TASK predicts that the (100) surface of YPdAs [Pnma] (13.9 Å film) has a work function of 0.9 eV. PBEsol gives LaAl2Ge2 [P-3m1, no. 164] a density of states within about 0.2 eV of the Fermi level of 0.375 states/eV per atom. PET-MAD-S 1.6 (machine-learned potential) gives AlIn7 [P-6m2, no. 187] an energy of mixing from Al and In in the P63/mmc structure of 69.51 meV/atom. r²SCAN predicts that a substitutional bismuth impurity at the sulfur site (Bi_{S}) in Mg2AgInS4 [I-42m, no. 121] (12.5% Bi) has a net spin moment of the cell of 1 μB and a largest spin moment on one atom of 0.311 μB. HSE06 gives the neutral indium vacancy (V_{In}) (site 4 of 4) in In6P2As3Sb [Pmm2, no. 25] (24-atom cell, from the pure elements) (remark: doubtful: it includes the strain energy of another functional's geometry) a formation energy of 3.5 eV. PET-OMat-S (machine-learned potential) predicts that the (11-20) surface of CrMoCN [P3m1] (4.2 Å film) has a surface energy of 2.4 J/m2. optPBE-vdW predicts that the (11-20) surface of TaNb2VN4 [P3m1] (4.3 Å film) (remark: doubtful: it includes the strain energy of another functional's geometry) has a surface energy of 3.1 J/m2. GAM gives neutral nitrogen at an interstitial site (N_{i}) in LaPt4Zn [F-43m, no. 216] (24-atom cell, from the pure elements) (remark: doubtful: it includes the strain energy of another functional's geometry) a formation energy of 3.3 eV. BEEF-vdW predicts that the CaLaZn(100) surface [I4mm, no. 107] (9.0 Å film) has a density of states within about 0.2 eV of the Fermi level of 1.255 states/eV per atom. PBEsol gives a substitutional platinum impurity at the cobalt site (Pt_{Co}) (next to 4 Al, 4 Co and 4 Ta) in Ta2Co3Al3 [P-4m2, no. 115] (1 in 12) a lattice constant a of 3.767 Å, a lattice constant c of 7.681 Å, a mean distance from the doped site to its 12 nearest neighbours of 2.730 Å and a change in volume per atom of 1.315 %. PET-OMAD-S (machine-learned potential) predicts that the LaPtGe2(001) surface [Cmcm, no. 63] (6.6 Å film) has a surface energy of 0.9 J/m2. LDA predicts that a 2D form of ZrNiBi [Cmcm, no. 63] (2 layers) has a work function of 4.5 eV. HSE06 predicts that the MoPAs(110) surface [C2/m, no. 12] (8.9 Å film) has a work function of 4.8 eV. HSE06 predicts that the YSc2Te4(001) surface [C2/m, no. 12] (19.2 Å film) has a density of states within about 0.2 eV of the Fermi level of 0.401 states/eV per atom. r²SCAN predicts that IrNiGe2Si2 [R-3m, no. 166] has a lattice constant a of 3.995 Å and a lattice constant c of 19.80 Å. PBEsol predicts that Mn2Fe [C2/m, no. 12] has a formation energy of -0.1 eV/atom.